{"compound": "CrLiS2", "space_group": "C2/m", "method": "GGA-PBE", "electron effective mass [m_e]": 0.69}
{"compound": "AsFe6Ge", "space_group": "R-3m", "method": "GGA-PBE", "calculated band gap [eV]": 0.00}
{"compound": "ilmenite-type manganese metastannate", "space_group": "R-3", "system": "+1.5% equibiaxial strain in (0001)", "method": "GGA-PBEsol", "strain normal to the (0001) plane [%]": -1.660}
{"compound": "AsGa3P2", "space_group": "P3m1", "method": "MACE-MPA-0 (machine-learned potential)", "shear modulus (Hill average) [GPa]": 41.27, "Young's modulus (Hill average) [GPa]": 105.2, "elastic constant C11 [GPa]": 138.3, "elastic constant C12 [GPa]": 50.37, "elastic constant C13 [GPa]": 43.48, "elastic constant C33 [GPa]": 146.2}
{"compound": "Cd2SSe", "system": "sheet", "method": "GGA-PBEsol", "remark": "doubtful", "electron affinity [eV]": 4.73}
{"compound": "Al3NP2", "space_group": "P3m1", "system": "+3% biaxial strain in the (0001) plane, other dimensions held", "method": "DFT-LDA", "remark": "doubtful: the gap is so narrow that the bands may be crossed or inverted", "calculated smallest direct gap [eV]": 0.128}
{"compound": "As2VY", "space_group": "P4/mmm", "system": "-1.5% equibiaxial strain in (001)", "method": "GGA-PBEsol", "lattice constant a [Å]": 3.805, "lattice constant c [Å]": 5.446, "density [g/cm³]": 6.102, "mean distance to the nearest neighbour [Å]": 2.690, "shortest distance from Y to its first shell of neighbours [Å]": 2.690, "longest distance from Y to its first shell of neighbours [Å]": 2.723}
{"compound": "AsMnZn", "space_group": "P4/nmm", "method": "SevenNet-l3i5 (machine-learned potential)", "shear modulus (Hill average) [GPa]": 17.04, "Young's modulus (Hill average) [GPa]": 48.09, "highest zone-centre vibration of the computed cell [cm⁻¹]": 283.3, "Poisson's ratio (Hill average)": 0.411}
{"compound": "HfV4C3", "space_group": "P63/mmc", "system": "-2% uniaxial strain along [0001]", "method": "PET-MAD-S 1.6 (machine-learned potential)", "volume [Å³/atom]": 11.1}
{"compound": "LaO6Sc2Y", "space_group": "Fm-3m", "method": "MACE-MPA-0 (machine-learned potential)", "lowest optical phonon at the zone centre (negative if imaginary) [cm⁻¹]": -309.3}
{"compound": "CrF6NaTl2", "space_group": "Fm-3m", "method": "PBE+U", "lattice constant a [Å]": 8.610}
{"compound": "ordered WSe1.5Te0.5", "system": "two-dimensional (2D) nanosheet, +0.75% in-plane uniaxial strain perpendicular to the shortest lattice vector", "method": "GGA-PBE", "remark": "doubtful", "ionization potential [eV]": 5.18}
{"compound": "ordered Ge0.75Si0.25", "space_group": "P3m1", "system": "+0.75% equibiaxial strain in (0001)", "method": "DFT-LDA", "lowest optical phonon at the zone centre (negative if imaginary) [cm⁻¹]": 53.26}
{"compound": "TiIrAl2", "space_group": "I4/mmm", "method": "GGA-PBE", "magnetic moment [μB/atom]": 0.33}
{"compound": "InN (indium(III) nitride)", "space_group": "P-6m2", "system": "P-6m2 before relaxation", "method": "DFT-LDA", "formation energy [eV/atom]": 0.19, "experimental value": "InN (wurtzite, P63mc): formation enthalpy = -21 kJ/mol (298 K)"}
{"compound": "Mg2Sn3S4Se", "space_group": "Imm2", "method": "rev-vdW-DF2", "calculated smallest direct gap [eV]": 0.411}